Formula	Functional	Remark	Result
single Sc atom on freestanding pristine monolayer GaSe	RPBE on r2SCAN+rVV10 geometries	not checked against measurements; a trap on the path costs more to leave	energy barrier for passing through the monolayer from the landing site 1.03 eV
single S atom interacting with a perfect free-standing graphene monolayer	HSE06-D3(BJ) on r2SCAN+rVV10 geometries	r2SCAN+rVV10 missed the one such barrier measured; bonds of the sheet break open; the atom probably desorbs more easily than it passes; partly strain, at r2SCAN+rVV10's lattice constant	energy barrier for passing through the sheet from the landing site 9.85 eV
single Co atom on freestanding 1H-phase MoSe2 monolayer with both Se atoms removed from each of two neighbouring columns	rev-vdW-DF2 on r2SCAN+rVV10 geometries	not checked against measurements; the path didn't fully converge; assumes that the spin changes freely; leaving the opening costs more	energy barrier for passing through the monolayer from the landing site 0.99 eV; E_b for penetration through the sheet, from the most stable site 1.22 eV
one Pt atom on free-standing pristine monolayer MoS2 in the 1H phase, under 6% biaxial tension	r2SCAN+rVV10	not checked against measurements; assumes that the spin changes freely	energy barrier for passing through the monolayer from the landing site 1.08 eV